First-principles data

Ni<sub>4</sub>HgGe (P-6m2, hexagonal); WC; V/N: 13 Å^3/atom
InGaNAs (R3m); DFT (PBEsol); V/N: 19 Å^3/atom